Simulation summary

* CaTaNO2 (P4mm): r²SCAN average electron effective mass 0.60 m_e
* KLu2NbO6 (C2/m): r2SCAN+D3(BJ) (remark: doubtful) average electron effective mass 3.01 m_e
* LiTlRuH6 (P312): r²SCAN average electron effective mass 0.65 m_e
* ordered SrBr0.25Cl0.75I (P1): rVV10 average electron effective mass 0.32 m_e
* TiGe3C4 (P3m1): GFN1-xTB (tight binding) average electron effective mass 2.11 m_e
* Zn2ScAl3O8 (R-3m): r2SCAN+D3(BJ)-ATM average electron effective mass 0.38 m_e
* Na2SrGeBr6 (R3): r2SCAN+rVV10+SOC average electron effective mass 1.38 m_e
* ordered Zn0.2Hg0.8S0.8Te0.2 (I-4): mBEEF (remark: doubtful: the gap is so narrow that the bands may be inverted) average electron effective mass 0.03 m_e
* SrAu2SiSSe3 (P1): HSE average electron effective mass 0.29 m_e
* Sr4MgTe5 (I4/mmm): r2SCAN+rVV10 average electron effective mass 0.37 m_e
* RbNaPH (P3m1): rMGGAC average electron effective mass 0.36 m_e
* ordered In0.75Al0.25As0.5Sb0.25P0.25 (Cm): PBEsol+D3(BJ) (remark: doubtful: the gap is so narrow that the bands may be inverted) average electron effective mass 0.04 m_e
* ordered Mg0.4Cd0.2Hg0.2Zn0.2Se (Cm): r²SCAN average electron effective mass 0.15 m_e
* LiGaSbH (P3m1): GGA-PBEsol average electron effective mass 0.24 m_e
* K2PdF3Br (Amm2): HSE average electron effective mass 1.18 m_e
* Ca2MgPAs (Cmc21): TPSS average electron effective mass 0.36 m_e